Computed values

1. La2Rh2Ga (Cmce), (110)-oriented surface, 5.1 Å film: DFT (PBEsol) surface energy σ 1.19 J m-2
2. Fe2Ir (C2/m), (110)-oriented surface, 10.5 Å film: r2SCAN meta-GGA N(E) within ~0.2 eV of EF 0.696 states/eV per atom, spin polarization P close to the Fermi level -38.86 %, largest single-site spin moment (m_max) 3.300 μB